First-principles data

Calculations on Mn4GeC2As (P-6m2) with PET-OMat-S (machine-learned potential) yield a formation energy of -0.11 eV per atom.
Calculations on CuPd3O (Pm-3m) with HSE06 hybrid DFT (remark: doubtful: it includes the strain energy of another functional's geometry) yield a formation energy of -0.06 eV per atom.
Calculations on plutonium dioxide (I41/amd) with r2SCAN meta-GGA yield a formation energy of -3.39 eV per atom. In the lab, PuO2 (Fm-3m) shows a formation enthalpy of -1056.2 kJ/mol, or -3.6489 eV/atom (298 K).
With DFT (PBEsol), we obtain for Zn3CrO6 (R3) a formation energy of -1.47 eV per atom.
Calculations on Ag2CaS2 (I41/amd) with r2SCAN meta-GGA yield a formation energy of -1.02 eV per atom.
Calculations on PtRh2Sr2 (Immm) with r2SCAN meta-GGA yield a formation energy of -0.48 eV per atom.
Calculations on Cr3Se4 (R-3) with MACE-MPA-0 (machine-learned potential) yield a formation energy of -0.44 eV per atom.
With WC, we obtain for PdY (Pm-3m) (remark: doubtful: it includes the strain energy of another functional's geometry) a formation energy of -0.86 eV per atom. As measured, PdY (phase not stated) has a formation enthalpy of -190 kJ/mol (298 K, high temperature calorimetry).
With BLYP, we obtain for Ti4Ge3O (Cmmm) (remark: doubtful: it includes the strain energy of another functional's geometry) a formation energy of -0.74 eV per atom.
With r2SCAN meta-GGA, we obtain for Rh2MnMg (Fm-3m) (remark: not the ground state) a formation energy of -0.45 eV per atom.
With SevenNet-0 (machine-learned potential), we obtain for ordered AgBa0.5Sr0.25Ca0.25Bi (C2/m) a formation energy of -0.64 eV per atom.
Calculations on AlPd3 (Fm-3m) with r2SCAN meta-GGA yield a formation energy of -0.59 eV per atom.
With r2SCAN meta-GGA, we obtain for AgCo3Fe (Cmcm) (remark: doubtful: it includes the strain energy of another functional's geometry) a formation energy of 0.25 eV per atom.
Calculations on Fe3Pt2Pd3 (P-4m2) with r2SCAN meta-GGA yield a formation energy of -0.20 eV per atom.
Calculations on Ag3Ba2YO6 (P4/mmm) with HSE06 hybrid DFT (remark: doubtful: it includes the strain energy of another functional's geometry) yield a formation energy of -1.61 eV per atom.
Calculations on Cr3Ru7 (C2/m) with r2SCAN meta-GGA yield a formation energy of 0.21 eV per atom.
Calculations on NiAg3La2 (Pmm2) with BEEF-vdW yield a formation energy of -0.28 eV per atom.
Calculations on Hg2PdK2Cl8 (C2/m) with SCAN+rVV10 (remark: doubtful: it includes the strain energy of another functional's geometry) yield a formation energy of -1.24 eV per atom.
With DFT-LDA, we obtain for W3TaTi (Fmm2) (remark: doubtful: it includes the strain energy of another functional's geometry) a formation energy of -0.04 eV per atom.
Calculations on Cu2Ag2Pt3 (C2/m) with SOGGA (remark: doubtful: it includes the strain energy of another functional's geometry) yield a formation energy of -0.02 eV per atom.
Calculations on ScSn2N3 (P-3m1) with PET-OMAD-S (machine-learned potential) yield a formation energy of -0.33 eV per atom.
With DFT (PBEsol), we obtain for TcCaBa2O6 (I4/m) a formation energy of -2.52 eV per atom.
Calculations on ScGe3O6H3 (R3m) with DFT-LDA (remark: doubtful: it includes the strain energy of another functional's geometry) yield a formation energy of -1.58 eV per atom.
Calculations on NaAg3ZrSe2S2 (Cmm2) with PET-MAD-S 1.6+D3(BJ) (machine-learned potential) yield a formation energy of -0.84 eV per atom.